Computed values

| crystal | case | functional | remark | ⁶⁷Zn quadrupolar coupling constant C_Q [MHz] |
|---|---|---|---|---|
| amorphous phase of In-Ga-Zn-O with 1:3:6 cation stoichiometry | Zn atom (bonded to 4 O; 3.15 Å from the defect) at an O vacancy (charge +2; the missing O was bonded to 1 In and 2 Zn; nearest metals In at 2.3 Å, Zn at 2.6 Å, Zn at 2.9 Å, Zn at 2.9 Å and Zn at 3.1 Å) | LAK on r2SCAN geometries | such values missed their lab check; a learned potential made the glass | 19.6 |